DFT results

Calculations on L1₀-ordered AuAg (ε_biax = +1% in the (100) plane) with revTPSS yield a calculated band gap of 0.0 eV.
Calculations on InAlO3 (R3c, No. 161) with GW (G₀W₀@PBE) yield a calculated band gap of 3.8 eV.
With HSE06@PBE, we obtain for Bi2O2Se (I4/mmm, No. 139) (ε_biax = +3.6% in the (110) plane) a calculated band gap of 1.1 eV.
With GGA-PBEsol, we obtain for ScTaN2 (P63/mmc, No. 194) (+1.5% shear deformation between [11-20] and [0001]) a calculated band gap of 0.0 eV.
With RPBE, we obtain for MgCdGe2P4 (I-4, No. 82) a calculated band gap of 1.1 eV.
Calculations on rock-salt TiC ((111) biaxial strain, ε∥ = +3%, ε⊥ = 0) with GGA-PBEsol yield a calculated band gap of 0.0 eV.
With LDA, we obtain for TaCoNiSi2 (I-4m2, No. 119) a calculated band gap of 0.0 eV.
Calculations on calcite-type ScBO3 (ε_biax = +2.4% in the (0001) plane) with LDA yield a calculated band gap of 3.9 eV.